Computed values

ruthenium (space group Fm-3m), Ir_Ru at the ISF on the (111) plane, referenced to the corresponding site in the bulk crystal | r2SCAN (VASP) (remark: not checked against measurements) | site energy (1.1 Å from the fault's middle, in hexagonal stacking): 0.182 eV | site energy (3.2 Å from the fault's middle, in cubic stacking): 0.052 eV | site energy (5.4 Å from the fault's middle, in cubic stacking): -0.001 eV | site energy (9.8 Å from the fault's middle, in cubic stacking): -0.008 eV
amorphous phase of InGaZnO4 (3 K/ps quench), O atom (bonded to 2 Ga and 2 Zn; 2.82 Å from the defect) at an O vacancy (charge +2; the missing O was bonded to 1 Ga and 2 Zn; nearest metals Ga at 2.0 Å, Zn at 2.1 Å, Zn at 2.7 Å, Ga at 3.1 Å and Ga at 3.1 Å) | r2SCAN (remark: not checked against measurements; a learned potential made the glass; the structure isn't a minimum in HSE06; includes a lasting rearrangement of the glass; without the cell's charged background, about 0.2 eV higher per unit of positive charge; with the core hole its sign may differ) | initial-state O 1s binding-energy shift (relative to its element's mean in the defect-free film): -0.03 eV | initial-state O 1s binding-energy shift (relative to the same atom without the defect): -0.18 eV
amorphous HfO2 with 6.7 OH per nm², reaction O-H* + HfCl4 → O-HfCl3* + HCl at a full inhibitor layer of acetic acid (bound by AcOH + OH* → C2H3O2* + H2O; 6.7 per nm²), less one molecule per cell,, 1.19 nm² cell, gas at 10 Pa | transition-state theory on r2SCAN+rVV10 (remark: not checked against measurements; from a constrained structure, not a true saddle; one patch of a glass that a learned potential made; with estimated vibrations) | Arrhenius activation energy of the reaction from the adsorbed state (250 °C): 1.45 eV | log10 of the prefactor of the reaction from the adsorbed state in s⁻¹ (250 °C): 13.1 | log10 of the rate constant of the reaction from the adsorbed state in s⁻¹ (250 °C): -0.9 | log10 of the reaction probability per collision (250 °C): -3.4
AlMe3 adsorbed on bare Co(0001), coverage 1.19 per nm², reacted: split into AlCH3 (on Co) and 2 × CH3 (on Co), 2 Al-C bonds opened | r2SCAN+rVV10 | shortest bond from adsorbate Al to surface Co: 2.40 Å | shortest bond from adsorbate C to surface Co: 2.15 Å
gaseous BBrI2, name: bromodiiodoborane | ωB97X-D3(BJ) | Hirshfeld charge on the B atom: 0.04 e | Hirshfeld charge on the Br atom: -0.03 e | Hirshfeld charge on each I atom: -0.01 e
oxygen vacancy in amorphous In–Zn–O (In:Zn = 1:1), averaged over samples | HISS (remark: a learned potential made the glass; not checked against measurements; some of its traps are shallow in r2SCAN, and may ionise in a larger cell) | transition level below conduction band (+2/0, between each charge's most stable site): -0.06 eV
reactant complex of the gas-phase reaction Si(CH3)3(N(CH3)2) + cyclo[OSiH2OSiH2OSiH2OSiH2] → Si(CH3)3(OSiH2OSiH2OSiH2OSiH2N(CH3)2), singlet; second reactant: a molecular model of a siloxane ring of four Si; surface modeled: silica | PW6B95-D3(BJ)//ωB97X-D3(BJ) (remark: not checked against measurements) | enthalpy at 298 K relative to the separated reactants: -21.4 kJ/mol
H2S on Ge(100)-(2×1) with each dimer atom capped by a single H, adsorbed without dissociation, 0.78/nm² | HSE06-D3//r2SCAN+rVV10 (remark: not checked against measurements) | adsorption energy (negative if bound): -0.31 eV
reactant complex (RC) for MoOF4 + Si(OH)2(OSiH3)2 → Mo(OSi(OH)(OSiH3)2)(OH)F4 (gas phase), singlet; second reactant: a molecular model of a geminal silanol; surface modeled: silica | PBE0-D3(BJ)//ωB97X-D3(BJ) (remark: not checked against measurements) | enthalpy at 298 K relative to the separated reactants: -30.1 kJ/mol
α-quartz SiO2 (space group P3221), Re on Si's site, charge -1, spin 2, about C2 symmetry, nucleus: O with 1 Si at 1.57 Å and 1 Re at 1.95 Å, 1.95 Å from the atom with the most spin, mean of 2 alike | r2SCAN on HSE06 geometries (remark: the ground state is unsure) | quadrupole coupling eQVzz/h of ¹⁷O: -3.75 MHz | net spin on the atom (in its Voronoi cell): 0.185 electrons
gas-phase dissociative electron attachment e⁻ + CoCl2(PMe3) → CoCl2⁻ + PMe3 | PBE0-D3(BJ)//ωB97X-D3(BJ) (remark: not checked against measurements) | thermochemical threshold energy at 0 K: -0.98 eV
MoN (space group Pnma), Si migration by the vacancy mechanism, on Mo's site, paired with a vacancy of Mo, axes b < c < a | r2SCAN (remark: not checked against measurements; the perfect host can distort, which makes this less sure; a structure wasn't relaxed in its final electronic state; activation energies built on it missed their lab check) | migration barrier (along [010]): 3.55 eV | upper bound on the migration barrier (in all three dimensions): 3.71 eV | top of the highest hop in which the guest moves (above the lowest guest-vacancy pair): 3.55 eV
sixfold-coordinated site on GaF3(01-12), reaction GaCl2* + F* + HCl(g) → GaCl3* + HF(g) at a top Ga atom (originally bonded to 6 F), 2.01 nm² supercell | ωB97M-V//r2SCAN+rVV10 (remark: not checked against measurements; a state may be metastable) | reaction energy of the ligand's uptake: 0.56 eV
B2GeMg2Rh5 (space group P4/mbm), r2SCAN lattice parameters and atomic positions | HSE06 | mean Fermi velocity: 5.94 ×10⁵ m/s
isolated system of one neutral vanadium atom and one neutral copper atom, state: lowest found, energy reference: free atoms | scalar-relativistic PBE0 (remark: not checked against measurements) | interaction energy (1.1 Å apart): 44.70 eV | interaction energy (1.2 Å apart): 27.54 eV | interaction energy (1.3 Å apart): 17.04 eV | interaction energy (1.4 Å apart): 10.55 eV | interaction energy (1.5 Å apart): 6.461 eV | interaction energy (1.6 Å apart): 3.815 eV
nickel monosilicide (space group Pnma), off-center H on the Ni site | RPBE (remark: not checked against measurements) | formation energy relative to that of H's most stable site (extreme Ni-rich limit, where a native defect costs no energy): 2.31 eV | formation energy relative to that of H's most stable site (extreme Si-rich limit, where a native defect costs no energy): 0.00 eV | formation energy relative to that of H's most stable site (chemical potentials midway between their two extremes): 0.75 eV